trigonal NbVN2 (P3m1, No. 156) | rVV10 | electronic density of states near the Fermi level (within about 0.2 eV): 0.574 states/eV per atom | average band velocity magnitude at EF: 2.557 10⁵ m/s
hexagonal SnGe (P-6m2, No. 187) | hybrid DFT (HSE06) | electronic density of states near the Fermi level (within about 0.2 eV): 0.011 states/eV per atom
Co3CuAl2 (P4mm), +3% biaxial strain in the (001) plane, other dimensions held | DFT (LDA) | electronic density of states near the Fermi level (within about 0.2 eV): 0.778 states/eV per atom | spin polarization P close to the Fermi level: -32.88 % | maximum local spin moment: 1.325 μ_B
tetragonal IrNiCu (I4mm, No. 107), at the lattice parameters of CoNiCu | hybrid DFT (HSE06) | electronic density of states near the Fermi level (within about 0.2 eV): 0.619 states/eV per atom | average band velocity magnitude at EF: 4.241 10⁵ m/s
cubic WRh7 (Fm-3m, No. 225) | DFT-PBEsol | electronic density of states near the Fermi level (within about 0.2 eV): 0.908 states/eV per atom | isotropic shear modulus μ (Hill approximation): 177.7 GPa | Hill-averaged Young's modulus: 446.8 GPa | C11: 483.8 GPa | C12: 218.8 GPa | C44: 216.2 GPa
BaLaAuGa (F-43m) | WC | electronic density of states near the Fermi level (within about 0.2 eV): 0.754 states/eV per atom | average band velocity magnitude at EF: 4.694 10⁵ m/s
CaYCu2Ge2 (P-3m1) | hybrid DFT (HSE06) | electronic density of states near the Fermi level (within about 0.2 eV): 0.389 states/eV per atom | isotropic shear modulus μ (Hill approximation): 45.95 GPa | Hill-averaged Young's modulus: 112.9 GPa | C11: 165.4 GPa | C12: 31.06 GPa | C13: 48.07 GPa
AgSn3 (P4/mmm) | DFT-PBEsol | electronic density of states near the Fermi level (within about 0.2 eV): 0.451 states/eV per atom | isotropic shear modulus μ (Hill approximation): 7.49 GPa | Hill-averaged Young's modulus: 21.56 GPa | C13: 58.24 GPa | direction-averaged Drude plasma frequency: 8.621 eV | ρ × λ (directional average): 8.431 10⁻¹⁶ Ω m²